First-principles data

According to r2SCAN+D3(BJ), PtTeSe4 (space group P-1) has an enthalpy of formation of -0.16 eV per atom. At the r2SCAN meta-GGA level, Cu2Sn3 (space group P6_3/mmc) shows an enthalpy of formation of 0.07 eV per atom. According to PET-OMat-S (machine-learned potential), AgTl2CrCl6 (space group C2/m) has an enthalpy of formation of -1.13 eV per atom. According to DFT (PBEsol), Cd3Zn2S3Te2 (space group I-4m2) has an enthalpy of formation of -0.53 eV per atom. At the MACE-MPA-0 (machine-learned potential) level, NbFe3Ga2 (space group P-3m1) shows an enthalpy of formation of -0.17 eV per atom. According to PET-OMat-S (machine-learned potential), TiVN (space group P3m1) has an enthalpy of formation of -1.15 eV per atom. According to DFT-LDA, C15 LaCo2 (space group Fd-3m) (remark: doubtful: it includes the strain energy of another functional's geometry) has an enthalpy of formation of 0.01 eV per atom. At the BEEF-vdW level, Cs3TlCd2Ti2O8 (space group P-4) shows an enthalpy of formation of -2.02 eV per atom. According to r2SCAN+rVV10, CoI3 (space group R-3) has an enthalpy of formation of -0.49 eV per atom. According to HSE06 hybrid DFT, Sc2Te3 (scandium(III) telluride) (space group C2/m) has an enthalpy of formation of -1.47 eV per atom. According to PET-OMat-S (machine-learned potential), SrRuGe3 (space group P6_3/mmc) has an enthalpy of formation of -0.38 eV per atom. At the r2SCAN+D3(BJ) level, Sn3S4Te2 (space group C2/m) shows an enthalpy of formation of -0.40 eV per atom. At the SG4 level, Mo4TeS7 (space group R3m) (remark: doubtful: it includes the strain energy of another functional's geometry) shows an enthalpy of formation of -0.85 eV per atom. According to DFT (PBEsol), SrTaIr (space group P4/nmm) has an enthalpy of formation of -0.32 eV per atom. According to MACE-MPA-0 (machine-learned potential), V15Co (space group Cmmm) has an enthalpy of formation of -0.04 eV per atom. According to DFT-LDA, HgZn4STe4 (space group Imm2) (remark: doubtful: it includes the strain energy of another functional's geometry) has an enthalpy of formation of -0.29 eV per atom.